According to hybrid DFT (HSE06), ScAgZn4 (P63mc) (remark: doubtful) has a mixing energy relative to ScZn$_{2}$ and AgZn$_{2}$ in the P63/mmc structure of -0.577 meV/atom.